We ran PET-OMat-S (machine-learned potential) on CoAg4Cu3 in Pm and found that its arithmetic mean of the Voigt and Reuss shear moduli is 29.94 GPa, its E_VRH is 82.30 GPa, its VRH Poisson's ratio is 0.374, its v_L (polycrystal) is 3.949 km/s, its aggregate shear-wave velocity V_S is 1.771 km/s and its Debye temperature (elastic) is 242.2 K.

When Nb3Ti2Mo2 in R-3m is calculated with PET-OMAD-S (machine-learned potential), the arithmetic mean of the Voigt and Reuss shear moduli is 29.81 GPa, the E_VRH is 83.99 GPa, the elastic tensor component C11 is 187.7 GPa, the elastic tensor component C12 is 137.1 GPa, the elastic tensor component C13 is 130.3 GPa and the elastic tensor component C33 is 211.2 GPa.

We ran PET-OMat-S (machine-learned potential) on tetragonal CuMo₈ in I4/mmm, no. 139 (lattice fixed to that of TiMo₈) and found that its arithmetic mean of the Voigt and Reuss shear moduli is 51.41 GPa, its E_VRH is 142.0 GPa, its elastic tensor component C11 is 269.5 GPa, its elastic tensor component C12 is 171.1 GPa, its elastic tensor component C13 is 142.1 GPa and its elastic tensor component C33 is 347.6 GPa.

When triclinic Ta₂AgO₆ in P-1, no. 2 is calculated with PET-OMat-S (machine-learned potential), the arithmetic mean of the Voigt and Reuss shear moduli is 46.68 GPa, the E_VRH is 120.6 GPa, the VRH Poisson's ratio is 0.291, the v_L (polycrystal) is 4.582 km/s, the aggregate shear-wave velocity V_S is 2.486 km/s and the Debye temperature (elastic) is 344.1 K.